formula	space group	case	theory	remark	E_surf [J/m2]
Au5Cu4Ga2	C2/m	(100) facet, 8.5 Å thin film	r2SCAN+D4+SOC	doubtful: it includes the strain energy of another functional's geometry	1.47
YB2C	Pbam	(100) surface, 10.0 Å film	HSE12s	doubtful: it includes the strain energy of another functional's geometry	2.60
Ti4CP2N	P-3m1	(11-20) facet, 7.8 Å thin film	PET-OMAD-S (machine-learned potential)	-	2.47
Ba2Sr3Pd	Immm	(100) facet, 4.4 Å thin film	PBEsol	-	0.51
Sr2Pt2Sn	C2/c	(100) surface, 9.8 Å film	HISS	doubtful: it includes the strain energy of another functional's geometry	0.77
CoCu2Al	C2/m	(010) facet, 8.1 Å thin film	HSE06	doubtful: it includes the strain energy of another functional's geometry	1.60
SrPdAgSi2	I-4m2	(100) surface, 8.7 Å film	HSE06	doubtful: it includes the strain energy of another functional's geometry	0.99
Tl3Cd2I7	Pbam	(010) facet, 22.1 Å thin film	LDA	doubtful: it includes the strain energy of another functional's geometry	0.23
alpha-FeSi2	-	(001) facet, 5.1 Å thin film	PET-MAD-S 1.6 (machine-learned potential)	-	2.00
Pd5Au	C2/m	(100) surface, 4.5 Å film	MACE-MPA-0 (machine-learned potential)	-	1.23
corundum-type V2O3	-	(10-11) facet, 7.9 Å thin film	vdW-DF-cx	doubtful: it includes the strain energy of another functional's geometry	1.65
ordered Ga0.5Al1.5NP	Cm	(010) facet, 5.2 Å thin film	r2SCAN	-	0.78
LaTiAlGe2	I-4m2	(100) surface, 8.1 Å film	LDA	doubtful: it includes the strain energy of another functional's geometry	1.56
K2PdTe2	Immm	(100) surface, 12.0 Å film	PBEsol	-	0.60
SnCoGe	F-43m	(110) surface, 10.4 Å film	MACE-MPA-0 (machine-learned potential)	-	0.95
Au4Zn	R-3m	(10-11) facet, 7.5 Å thin film	PET-OMat-S (machine-learned potential)	-	0.70